Simulation summary

PBEsol ΔSCF on r2SCAN+rVV10 geometries run on hydroxylated monoclinic HfO2(-111) surface (2.3 terminal OH/nm², 2.3 bridging OH/nm²), C atom (bonded to O and Co, and to O of the surface) of intact adsorbed Co(CO)3(NO), coverage 0.76 per nm² (remark: not checked against measurements; a bond of the surface opens; less sure, as electrons probably drifted into a level that the hole pulls down) finished: ΔBE(C 1s) vs. C bonded to O and Co in Co(CO)3(NO)(g) = -1.48 eV